compound & space group & theory & remark & ΔE$_{mix}$ vs. I41/amd SrCu$_2$O$_2$ and I41/amd BaCu$_2$O$_2$ [meV per atom] \\
\hline
BaSrCu$_4$O$_4$ & #119 & rSCAN & doubtful: it includes the strain energy of another functional's geometry & 10.74 \\